{"formula": "ordered Sr0.75Ca0.25F2", "sg": "I4/mmm", "case": "neutral vacancy on the strontium sublattice (VSr) (site 2 of 2), supercell size: 48 atoms", "xc": "r2SCAN", "net spin moment of the cell [μB]": 2, "largest spin moment on one atom [μB]": 0.202}
{"formula": "Cs2SnCl4Br2", "sg": "I4/mmm", "case": "neutral Cs interstitial, 36-atom cell", "xc": "r2SCAN", "remark": "doubtful: the moment doesn't fit the electron count, so bands are partly filled on this k-mesh", "net spin moment of the cell [μB]": 0.750, "largest spin moment on one atom [μB]": 0.101}
{"formula": "HfGeO4 (hafnium germanate)", "sg": "C2/c", "case": "tantalum substituting for hafnium (TaHf), substituted fraction x = 1/4", "xc": "SCAN+rVV10", "net spin moment of the cell [μB]": 1, "largest spin moment on one atom [μB]": 0.734}
{"formula": "InYSe3", "sg": "P3m1", "case": "antimony substituting for selenium (SbSe) (next to 1 In), substituted fraction x = 1/27", "xc": "HSE06+D3(BJ)", "net spin moment of the cell [μB]": 1, "largest spin moment on one atom [μB]": 0.452}
{"formula": "KGaPo2", "sg": "I4/mcm", "case": "Ge substituting for Ga, 1 in 8", "xc": "revPBE0", "remark": "doubtful", "net spin moment of the cell [μB]": 1}
{"formula": "VH4O2Cl2", "sg": "C2/m", "case": "neutral chlorine interstitial (Cl_{i}), supercell size: 45 atoms", "xc": "r2SCAN", "remark": "not the ground state", "net spin moment of the cell [μB]": 14, "largest spin moment on one atom [μB]": 2.277}
{"formula": "wurtzite cadmium selenide", "case": "chromium substituting for cadmium (CrCd), substituted fraction x = 1/18", "xc": "PBEsol", "remark": "doubtful: the moment doesn't fit the electron count, so bands are partly filled on this k-mesh", "net spin moment of the cell [μB]": 3.75, "largest spin moment on one atom [μB]": 3.314}
{"formula": "CrLiRbO4", "sg": "P31c", "case": "neutral vacancy on the chromium sublattice (VCr), supercell size: 42 atoms", "xc": "r²SCAN+rVV10", "net spin moment of the cell [μB]": 6, "largest spin moment on one atom [μB]": 1.435}
{"formula": "VMgF6", "sg": "R-3", "case": "chlorine substituting for fluorine (Cl_{F}), substituted fraction x = 1/24", "xc": "HISS", "net spin moment of the cell [μB]": 4, "largest spin moment on one atom [μB]": 0.833}
{"formula": "orthorhombic copper germanate", "case": "nickel substituting for copper (NiCu), substituted fraction x = 1/6", "xc": "N12", "remark": "not the ground state; doubtful: the moment doesn't fit the electron count, so bands are partly filled on this k-mesh", "net spin moment of the cell [μB]": 6.739, "largest spin moment on one atom [μB]": 1.498}
{"formula": "InSbCl6", "sg": "P312", "case": "neutral vacancy on the chlorine sublattice (VCl), supercell size: 24 atoms", "xc": "vdW-DF-C09", "net spin moment of the cell [μB]": 1, "largest spin moment on one atom [μB]": 0.425}
{"formula": "SrBaSi", "sg": "Pnma", "case": "yttrium substituting for barium (YBa), substituted fraction x = 1/8", "xc": "BEEF-vdW", "net spin moment of the cell [μB]": 0.920, "largest spin moment on one atom [μB]": 0.195}
{"formula": "wolframite-type InVO4", "sg": "P2/c", "case": "Fe substituting for V, 1 in 4", "xc": "LDA+U", "net spin moment of the cell [μB]": 2.998, "largest spin moment on one atom [μB]": 2.600}
{"formula": "Cu2ZnSnO4", "sg": "C2/m", "case": "neutral Zn vacancy, 32-atom cell", "xc": "r²SCAN+D3(BJ)", "net spin moment of the cell [μB]": 2, "largest spin moment on one atom [μB]": 0.234}
{"formula": "MnCaF6", "sg": "Fm-3m", "case": "sodium substituting for calcium (NaCa), substituted fraction x = 1/4", "xc": "BEEF-vdW", "net spin moment of the cell [μB]": 11, "largest spin moment on one atom [μB]": 2.720}
{"formula": "ZnCo2O4 (zinc cobaltite)", "sg": "I4_1/amd", "case": "nickel substituting for cobalt (NiCo), substituted fraction x = 1/8", "xc": "r2SCAN", "net spin moment of the cell [μB]": 1, "largest spin moment on one atom [μB]": 1.042}